We ran HSE06 on O_i near the a-La2O3/a-SiO2 interface (amorphous La2O3 layer, 1.8 Å away from interface 1, bonded to 4 lanthanum atom(s) when the charge is +2 and 4 when it is -2) (remark: one site in one model; a metastable level; the defect moves or rebonds away from this site; not converged with the cell's size; its depth differs with its charge; this method missed its lab check) and found that its transition level above valence band of amorphous La2O3 (+2/+1) is 1.85 eV, its transition level below conduction band of amorphous La2O3 (+2/+1) is 2.88 eV, its transition level above valence band of amorphous SiO2 (+2/+1) is 3.93 eV and its transition level below conduction band of amorphous SiO2 (+2/+1) is 3.54 eV.